DFT results

Q: What does HSE06 give for Ru3CoAl4 (P4/mmm)?
A: The density of states N(E) averaged over approximately EF ± 0.4 eV is 0.482 states/eV per atom.